DFT results

## trigonal ZrPtSSe$_3$ (P3m1, no. 156)
r2SCAN results
remark: doubtful: it includes the strain energy of another functional's geometry
ΔE$_f$: -1.08 eV per atom

## monoclinic Cd$_6$S$_3$SeTe$_2$ (C2/m, no. 12)
PET-OMat-S (machine-learned potential) results
ΔE$_f$: -0.40 eV per atom

## monoclinic NiNb (P2$_1$/m, no. 11)
AM05 results
ΔE$_f$: -0.18 eV per atom
measured: NiNb (phase not stated): formation enthalpy = -45.2 kJ/mol

## rhombohedral Sn$_3$PbS$_8$ (R-3, no. 148)
PET-OMat-S (machine-learned potential) results
ΔE$_f$: -0.22 eV per atom

## monoclinic BeMn$_3$Te$_4$ (Cm, no. 8)
PBEsol results
ΔE$_f$: -0.02 eV per atom

## orthorhombic CdHgS$_2$ (Pmc2$_1$, no. 26)
MACE-MPA-0 (machine-learned potential) results
ΔE$_f$: -0.39 eV per atom

## hexagonal SrAg$_3$Ga$_2$ (P6/mmm, no. 191)
MS1 results
ΔE$_f$: -0.31 eV per atom

## rhombohedral Ba$_2$NI (R-3m, no. 166)
PBEsol results
ΔE$_f$: -1.22 eV per atom